First-principles data

PBEsol on HSE06 geometries gives the Ti_{Zr}–Ca_{Zr} pair in m-ZrO2 (charge -1, spin 1/2, about C1 symmetry, nucleus: Zr with 7 O at 2.05 to 2.22 Å, 2.2 Å from the atom with the most spin) (remark: this charge is never the stable one) an e²qQ/h (⁹¹Zr) of -22.7 MHz and a N↑ − N↓ in the atom's Voronoi cell of -0.005 electrons.
DD-PBE0 on HSE06 geometries predicts that the V_{O}–Y_{Hf} pair in ordered Hf0.5Zr0.5O2 (Pc) (polar orthorhombic phase, Hf and Zr in alternate (001) planes, charge 0, spin 1/2, on the O site with 2 Hf and 1 Zr at a mean 2.11 Å, about C1 symmetry, nucleus: Zr with 6 O at 2.03 to 2.22 Å, with the most spin) has an e²qQ/h (⁹¹Zr) of -55.5 MHz and a N↑ − N↓ in the atom's Voronoi cell of 0.271 electrons.